Simulation summary

- Al3Sc in Pm-3m, Fe on Sc's site at the superlattice intrinsic stacking fault on (111), with a shift of 1/3[-1-12]: PBEsol on r²SCAN geometries (remark: not checked against measurements; the reference site may not be converged) E_seg at the site nearest the fault plane, negative for binding -0.331 eV, ΔE_seg at the r2SCAN-preferred site near the fault (not the lowest-energy site in the present method), negative if bound -0.298 eV
- cubic C in No. 227, V on C's site at the intrinsic stacking fault on (111), charge +1: r²SCAN (VASP) (remark: not checked against measurements; a lower structure may be missing) E_seg at the site nearest the fault plane, negative for binding -0.481 eV